Calculated properties

Formula, Space group, Method, Remark, Average vF [10⁵ m/s]
Al₂ScZn, F4̄3m, HSE06, doubtful, 7.489
CoPd₃, P4/mmm, PBEsol, doubtful, 3.548